First-principles data

1. AgCrTe$_{2}$ (R3m): SevenNet-l3i5 (machine-learned potential) (remark: without LO-TO splitting) top zone-centre optical mode 197 1/cm
2. MoSSe (P-6m2): CHGNet 0.3.0+D3(BJ) (machine-learned potential) lowest zone-center optical phonon frequency (negative if imaginary) 21.40 1/cm